Calculated properties

| Formula | Case | Theory | Remark | ΔE_ads (negative means binding) [eV] |
|---|---|---|---|---|
| H2S on 1 ML H-capped Si(110) (one H atop each top Si) | coverage 0.80 per nm², intact | r²SCAN+rVV10 | not checked against measurements | -0.15 |
| HCl adsorbed on amorphous SiO2 with 4.1 F per nm² | coverage 0.69 per nm², intact | ωB97M-V//r²SCAN+rVV10 | not checked against measurements; one small patch, and a learned potential made the glass; the surface is metastable, as it has a lower form | -0.28 |
| AlMe2(OiPr) adsorbed on amorphous Al2O3 with 7.2 OH per nm² | coverage 0.90 per nm², intact | RPBE-D3//r²SCAN+rVV10 | not checked against measurements; one small patch, and a learned potential made the glass; counts from the monomer, though the vapour can be largely dimers; the surface is metastable, as it has a lower form; a bond of the surface opens | -2.12 |
| CO adsorbed on amorphous HfO2 with 6.7 F per nm² | coverage 0.84 per nm², intact | r²SCAN+rVV10 | not checked against measurements; one small patch, and a learned potential made the glass; the surface is metastable, as it has a lower form | -0.63 |